Computed values

* HgSbP in R3m: PBEsol formation energy from the elements 0.13 eV atom⁻¹
* Mg4PtPd2Ag in R-3m: SCAN (remark: doubtful: it includes the strain energy of another functional's geometry) formation energy from the elements -0.72 eV atom⁻¹
* K4PdP2 in R-3m: PBEsol formation energy from the elements -0.26 eV atom⁻¹
* TaPt6Sn in P4/mmm: PET-OMat-S (machine-learned potential) formation energy from the elements -0.54 eV atom⁻¹
* Y6CAs2S3 in C2/m: PBEsol formation energy from the elements -1.70 eV atom⁻¹
* TaGe in P213: r2SCAN formation energy from the elements -0.31 eV atom⁻¹
* CaCuP in Amm2: PET-OMat-S (machine-learned potential) formation energy from the elements -0.84 eV atom⁻¹
* Sn5STe4 in R-3m: HSE06 (remark: doubtful: it includes the strain energy of another functional's geometry) formation energy from the elements -0.27 eV atom⁻¹